Simulation summary

## sp²-hybridized amorphous BN, one Ne atom, at one cell's lowest site, centred 3.02 Å from the nearest atom of the undisturbed glass, closest contact Ne to B 3.03 Å, at rest
r2SCAN+rVV10 results
remark: the glass is a bond-switching model
harmonic wavenumber ν̃ of the highest-frequency guest mode in a rigid glass matrix: 90 1/cm
2nd highest harmonic vibrational wavenumber of the guest in the rigid glass: 50 1/cm
harmonic wavenumber ν̃ of the 3rd highest guest mode in a rigid glass matrix: 30 1/cm

## Si vacancy near the interface of SiO2 on Si(001) under 1.5% biaxial tension, 2.1 Å into the Si from interface 1, at a site bonded to 4 Si
TASK results
remark: one site in one model; the defect moves or rebonds away from this site; includes a wider rearrangement of the stack; a lower state of another sort isn't counted; the same calculation in HSE06 missed its lab check
Et − Ev (0/-1), Si: 0.50 eV

## zinc-blende BP in F-43m, O on P's site, neutral, 1 unpaired electron, 1e20 defects/cm³
PBEsol (partly with r2SCAN force constants) + T-matrix and Boltzmann transport results
remark: the same calculation in r2SCAN missed its lab check; leaves out scattering by the defect's spin or reorientation; from a small supercell, whose images affect the defect strongly
300 K lattice thermal conductivity with phonon MFPs boundary-limited to 20 nm: 27.7 W/(m·K)
300 K lattice thermal conductivity with phonon MFPs boundary-limited to 100 nm: 66.6 W/(m·K)
300 K lattice thermal conductivity with phonon MFPs boundary-limited to 1000 nm: 133 W/(m·K)

## 3C-SiC (space group F-43m) doped with 3.0×10²¹ cm⁻³ B occupying 6.25% of the C sites, periodic array of neutral dopants, at the undoped r2SCAN lattice, no spin-orbit coupling
r2SCAN results
remark: the same calculation in HSE06 missed its lab check
conductivity effective mass of the undoped host with the same number of holes in the rigid-band model: 0.734 mₑ
rigid-band unscreened plasma energy of the pristine host at equal hole density: 2.38 eV

## non-crystalline Si₃N₄ with 4.3 surface NH₂ and 4.3 surface NH per square nanometer, reaction N-H* + Ru(C6H6)(chd) → N-Ru(C6H6)(chd·H)* (Ru(C6H6)(chd) = (benzene)(1,3-cyclohexadiene)ruthenium), 1.16 nm² cell
rev-vdW-DF2//r2SCAN+rVV10 results
remark: not checked against measurements; its edge-sharing tetrahedra may be unusually reactive; one patch of a glass that a learned potential made; other bonds change too; the slab has a lower form
adsorbed-product state energy with respect to the isolated reactants: 0.13 eV

## bare TiN(100), tetrakis(dimethylamido)molybdenum adsorbed on a full inhibitor layer of bis(dimethylamino)dimethylsilane (bound by SiMe2(NMe2)2 → SiC4H12N* + C2H6N*; 1.1 per nm²), 1.78 nm² cell
optB88-vdW//r2SCAN+rVV10 results
remark: not checked against measurements; its electronic state is in doubt
molecular adsorption energy, E(surface + molecule) − E(surface) − E(molecule): -0.92 eV

## WC in P-6m2, free-standing 0.61 nm diameter [0001] nanowire, 8 atoms per repeat, as W4C4
r2SCAN results
remark: partly reconstructed from the ideal cut; magnetic here, unlike the bulk, perhaps spuriously; functionals differ widely on its moments
largest local magnetic moment on any atom: 0.46 μB
minimum local magnetic moment (negative if antiparallel to the largest): -0.19 μB
net magnetic moment per 8-atom cell (sum of atomic moments): 0.77 μB

## (413) twin interface in beta-tin
r2SCAN results
remark: not checked against measurements; r2SCAN puts another bulk phase lower; a lower structure may exist; may depend on the cell's size
ideal work of separation referenced to relaxed pristine surfaces: 0.77 J m-2

## polar Pca2₁ phase of ZrO₂ with 3.12 cat.% Ba and compensating vacancies on 1.56% of O sites, clamped to the polar phase's (111) plane at +1% biaxial strain, in its own lowest orientation, one quasi-random Zr31BaO63 cell
PBEsol results
remark: not checked against measurements
calculated electronic band gap (counting any defect levels): 3.7 eV

## Na₂Si₂O₅ with an amorphous structure, reaction Si-O + H2O → Si-OH + H-O of one molecule with one Si-O bond, at one 1.57 Å bond picked for a low transition state, with the attacked Si bonded to 4 O, and the leaving O to 1 Si and 3 Na at angles of 119°, 119° and 120° to the bond
r2SCAN on r2SCAN+rVV10 geometries results
remark: not checked against measurements; a learned potential made the glass; other bonds change too; the search is unsure in glasses with a metal
pre-reaction complex (PRC) formation energy from the free gas molecule and the empty glass host: -0.98 eV

## the reaction Al(acac)(CH3)* → Al(CH3)* + acac* on Al/Sc-terminated Al3Sc(111), acac: acetylacetonate
rev-vdW-DF2 results
remark: this method missed its lab check; DFT didn't follow the whole path
barrier height from the adsorbed reactant to the transition state: 0.47 eV

## tailed-C7 adsorbed on Rh(111), tailed-C7: a ring of six bare carbon atoms with a seventh on it
rev-vdW-DF2 results
remark: this method missed its lab check
reaction energy of formation from gaseous CH₄ and gaseous H₂: 13.04 eV

## initially bare NiSi(010), in the setting Pnma, whose b is the shortest axis, after adsorbing 0.9 I per nm², reaction 1/2 I2(g) → I(surface), 1.13 nm² cell
r2SCAN+rVV10 results
remark: not checked against measurements; the starting surface has a lower form
average ΔE of reaction over the coverage range from zero to the present coverage: -1.82 eV

## hydroxylated α-quartz SiO₂(0001) (9.7 geminal OH/nm²), N atom (in C8H25N4Zr; bonded to H, 2 C and Zr; donating an H bond to O) of reacted Zr(NMe2)4 (turned into C8H25N4Zr (with H from the slab, on O)), coverage 0.70 per nm²
PBEsol ΔSCF on r2SCAN+rVV10 geometries results
remark: not checked against measurements; other products may be lower
N 1s XPS chemical shift referenced to nitrogen bonded to 2 C and Zr in gaseous tetrakis(dimethylamido)zirconium(IV): 2.20 eV

## gas-phase ion-pair formation e⁻ + ZnMeF → ZnMe⁺ + F⁻ + e⁻
ωB97M-V//ωB97X-D3(BJ) results
remark: not checked against measurements
thermodynamic threshold (T = 0 K): 9.44 eV

## aqueous cleavage of the Al-O bond of Al(OH)2(H2O)-OSi(OH)3 (a cluster model of a silicate of Al) by water, 3 further explicit waters, in pure water, hydrolysis
PBE0-D3(BJ)/SMD//B3LYP-D4 results
remark: this method missed its lab check; the change with temperature is unreliable; the metal has fewer neighbors than in many solids, so may react far more easily than its film; the metal may hold too few waters; ωB97M-V's barriers on metals are below measured ones; forms with a further bridge, which can be much lower, were left out
per-bond log10 TST rate (rate in s⁻¹) in water alone at T = 80 °C: 6.3
per-bond log10 TST rate (rate in s⁻¹) in water alone at T = 160 °C: 7.1

## amorphous oxide with a metal composition of In:Ga:Zn = 4:2:3, O atom (bonded to 3 In; 2.50 Å from the defect) at an O vacancy holding one H (charge -1; as H on metal; the missing O was bonded to 1 In, 1 Ga and 1 Zn; nearest metals Ga at 1.4 Å, In at 1.8 Å, Zn at 2.2 Å, In at 3.2 Å and Zn at 3.3 Å)
r2SCAN results
remark: such values missed their lab check; a learned potential made the glass; it may ionize in a larger cell; metals trap two of the electrons, and in HSE06 such forms are almost never as stable as charge +1
¹⁷O C_Q: 6.29 MHz
asymmetry parameter of the nuclear quadrupole interaction: 0.56

## gas-phase dissociative electron attachment e⁻ + SiMe2(NH2)2 → SiMe(NH2)2 + CH3⁻
r2SCAN-D4//ωB97X-D3(BJ) results
remark: not checked against measurements
thermodynamic threshold (T = 0 K): 3.76 eV

## the Σ9 (7 7 10)/(-1 -1 14)[1-10] asymmetric tilt grain boundary in bcc Mo
PBEsol results
remark: the same calculation in r2SCAN missed its lab check
grain boundary formation energy: 2.224 J m-2

## SiCl4 adsorbed on hydroxylated monoclinic HfO2(001), with 7.6 bridging OH per nm², coverage 0.95 per nm², intact
HSE06-D3//r2SCAN+rVV10 results
remark: not checked against measurements
E_ads (negative for stable adsorption): -1.89 eV

## amorphous In-Ga oxide (In:Ga = 3:1), O atom (bonded to 4 Ga; 3.27 Å from the defect) at an O vacancy (charge +2; the missing O was bonded to 3 In and 1 Ga; nearest metals In at 2.2 Å, Ga at 2.3 Å, In at 2.3 Å, In at 2.8 Å and Ga at 3.1 Å)
LAK on r2SCAN geometries results
remark: such values missed their lab check; a learned potential made the glass
¹⁷O C_Q: -1.67 MHz

## a-Al₂O₃/a-InGaZn₄O₇ stack, O atom (bonded to 1 Al at 1.78 Å, 1 Ga at 1.84 Å and 1 Zn at 2.03 Å; 3.4 Å from the defect's centre; 1.2 Å into the amorphous InGaZn4O7 from the interface) at an O vacancy with added NH (charge 0; at the interface) in a stack
HSE06 results
remark: one small model of the interface; includes a wider rearrangement of the stack; atoms move off their sites
IAO partial charge on O in the ground state: -0.96 e

## surface reaction Al(C₂H₅)₃Br(ads) + TaBr₄(ads) → Al(C₂H₅)₂Br(ads) + Ta(C₂H₅)Br₄(ads) on Al-terminated Al₃Ta(110)
harmonic transition-state theory on rev-vdW-DF2 results
remark: this method missed its lab check on barriers; the barrier may be too low, as DFT didn't follow the whole path
log10 of the forward rate coefficient in s⁻¹ per surface site at 200 °C, for unit coverages of the reactants: -7.9
log10 of the forward rate coefficient in s⁻¹ per surface site at 300 °C, for unit coverages of the reactants: -4.3
log10 of the forward rate coefficient in s⁻¹ per surface site at 400 °C, for unit coverages of the reactants: -1.9
log10 of the backward rate constant in site⁻¹ s⁻¹ at 300 °C and unit coverages: 0.5

## outward migration of hydrogen at Ru(0001), the most weakly bound atom of an adsorbed layer of 10.5 H atoms/nm² (6 per cell), with the others left on the surface, from its most stable site 2.15 to 4.3 Å deep to that up to 2.15 Å deep, no tunneling
RPBE + harmonic transition-state theory on rescaled rev-vdW-DF2 geometries and vibrations results
remark: not checked against measurements
log₁₀[k(200 °C)/s⁻¹]: 5.7
log₁₀[k(300 °C)/s⁻¹]: 7.0
log₁₀[k(400 °C)/s⁻¹]: 7.9

## reaction Al(acac)(CH3)* → Al(CH3)* + acac* on Co(0001), acac: acetylacetonate
optB88-vdW//rev-vdW-DF2 results
remark: the same calculation in rev-vdW-DF2 missed its lab check
barrier height from the adsorbed reactant to the transition state: 1.05 eV

## intact N₂ molecule in the interstitial space of amorphous In–Ga–Zn oxide (In/Ga/Zn = 1/2/1), at a site beside a void where it rests at charge 0 as an N2 molecule, with N bonded to no metal, and N bonded to Zn at 2.46 Å, Fermi level at the conduction band minimum, against N2 gas
HSE06 (relaxed in HSE06) results
remark: a learned potential made the glass; not checked against measurements; without dispersion; one site in one model
defect formation energy, q = 0: 0.85 eV

## glassy InGaZnO₄, O atom (bonded to 1 In, 1 Ga and 2 Zn at 1.90 to 2.21 Å), defect-free, quenched sample 7
r2SCAN with semicore states results
remark: such values missed their lab check; a learned potential made the glass
¹⁷O C_Q: 1.74 MHz

## CH₂CNHCH₂* dissociation to CH₂CNHCH* + H* on the CoSi(100) surface exposing both Co and Si
RPBE//rev-vdW-DF2 results
barrier height from the adsorbed reactant to the transition state: 0.53 eV

## rutile TiO2 with 1 Mg for Ti and 1 O vacancy in 8 formula units, lowest arrangement found, (001) film at -2% biaxial strain, space group Cm, the ideal rutile cell's axes a ≤ b
PBEsol results
remark: not checked against measurements; the cell is polar, so this may be a frozen ferroelectric's response; undoped rutile TiO2 comes out much too soft; includes local shifts around the defects
P_ion (formal charges): 17.1 μC cm⁻²

## Al(CH₂CHCH₂)I(ads) → AlI(ads) + CH₂CHCH₂(ads) on mixed-terminated (Al/Co) CoAl(110)
r2SCAN+rVV10//rev-vdW-DF2 results
remark: the same calculation in rev-vdW-DF2 missed its lab check; an earlier saddle may be higher; the slab's lower magnetic state isn't used
barrier height from the adsorbed reactant to the transition state: 0.37 eV

## single Zn atom on free-standing graphene with a C monovacancy whose 3 edge atoms are substituted by N
rev-vdW-DF2 on r2SCAN+rVV10 geometries results
remark: the same calculation in r2SCAN+rVV10 missed its lab check
adsorption energy at the most stable site, relative to the isolated atom (positive = bound): 1.57 eV
saddle-point energy for permeation relative to the free atom: -0.26 eV
ΔE at the most stable site, relative to an adatom on the defect-free sheet: -1.45 eV
energy relative to an adatom on the pristine sheet at the transition state for passing through: -0.14 eV

## O diffusion into the Si-terminated C54-TiSi₂(111) surface, axes a < b < c, the most weakly bound atom of an adsorbed layer of 4.4 O atoms/nm² (3 per cell), with the others left on the surface, from its most stable site on the surface to that up to 2.15 Å deep
rev-vdW-DF2 results
remark: not checked against measurements; the clean surface is partly reconstructed
overall activation barrier Ea (not ZPE-corrected): 1.44 eV
ΔZPE‡: -0.01 eV
rate prefactor ν at 300 °C: 5.3e+12 s⁻¹